First-principles data

m-WO3(001), clean surface, ligand transfer O* + SOCl2 → O-SOCl* + Cl*, which hands Cl to a top W atom (originally bonded to 5 O), surface area of 1.08 nm² per cell; HSE06-D3(BJ)//r2SCAN+rVV10 (remark: not checked against measurements); activation energy from the adsorbed state 1.16 eV; transition-state energy relative to the separated reactants 0.26 eV; maximum energy climb along the reaction path, from any state to a later one 1.16 eV
α-alumina (R-3c), point defect C_O, charge +1, spin 1/2, about C1 symmetry, nucleus: Al with 5 O at 1.81 to 2.06 Å, 2.41 Å from the atom with the most spin; HSE06 hybrid DFT (remark: this charge is never the stable one; the isotropic part lacks core polarization); ²⁷Al Fermi contact coupling A_iso 10.1 MHz; ²⁷Al anisotropic hyperfine constant b (A∥ = a + 2b) 5.17 MHz
amorphous phase of In-Ga-Zn-O with 1:4:1 cation stoichiometry, In atom (neighbours O at 2.14, 2.15, 2.16, 2.22 and 2.23 Å; nearest metal Ga at 3.00 Å; 4.3 Å from the defect) at an O vacancy (charge +1; the missing O was bonded to 1 In and 2 Ga; nearest metals In at 1.2 Å, Ga at 2.6 Å, Ga at 3.1 Å, Ga at 3.3 Å and Zn at 3.4 Å); HSE06 on r2SCAN geometries (remark: not checked against measurements; a learned potential made the glass; this method's Ga and In couplings were 30 to 70% too small in two measured radicals; the isotropic part lacks core polarization; this form is never the stable one in HSE06); A_iso(¹¹⁵In) 61.1 MHz; weakest principal hyperfine coupling to the indium-115 nucleus 60.5 MHz; principal hyperfine parameter Aii of ¹¹⁵In (second largest in magnitude) 61.0 MHz; principal hyperfine parameter Aii of ¹¹⁵In (largest in magnitude) 61.8 MHz
gaseous SiF4(PMe3), name: tetrafluoro(trimethylphosphine)silicon; binary-encounter-Bethe (BEB) theory on Hartree-Fock orbitals with an ωB97M-V threshold (remark: not checked against measurements); total electron-impact ionization cross section Q_ion(10 eV) 0.00501 Å²; total electron-impact ionization cross section Q_ion(12 eV) 0.258 Å²; total electron-impact ionization cross section Q_ion(15 eV) 0.769 Å²; total electron-impact ionization cross section Q_ion(20 eV) 3.18 Å²; total electron-impact ionization cross section Q_ion(30 eV) 8.63 Å²; total electron-impact ionization cross section Q_ion(50 eV) 14.1 Å²
c-C(CH2)CHCHCHCH/Ir(211); r2SCAN+rVV10//rev-vdW-DF2 (remark: the same calculation in rev-vdW-DF2 missed its lab check on binding energies); harmonic Gibbs free energy of adsorption at 10 Pa and 200 °C -3.14 eV; harmonic Gibbs free energy of adsorption at 10 Pa and 300 °C -2.84 eV; harmonic Gibbs free energy of adsorption at 10 Pa and 400 °C -2.55 eV
layered hexagonal (held flat) GaN with Gd on 16.7% of the cation sites, clamped to the wurtzite phase's (0001) plane at 0% biaxial strain, one quasi-random Ga40Gd8N48 cell; DFT-LDA (remark: the same calculation in HSE06 missed its lab check; 4f levels left out); calculated energy gap (counting any defect levels) 1.82 eV
vacuum-separated HfO2 (001) slab containing 6 cation planes and constructed from the non-centrosymmetric orthorhombic structure (space group Pca2_1), polar axis along c, 1×2 cell of 52 Å² with 2 In on Hf sites in the middle layers, 1 O vacancy, and 2 each of OH⁻ added on the positive face and H⁺ on the negative face; r2SCAN on r2SCAN+rVV10 geometries (remark: not checked against measurements; sensitive to the arrangement of H; its sign can depend on which middle layer the dopants took); ΔE_vac(doped) − ΔE_vac(undoped) with ΔE_vac taken as positive minus negative polar face -1.46 eV
reaction SiN(CH3)2* + H* → HN(CH3)2* + Si* on Si-terminated C49-TiSi2(021) (axes a < c < b); RPBE//rev-vdW-DF2 (remark: not checked against measurements); reaction energy at infinite separation of the adsorbed species 0.41 eV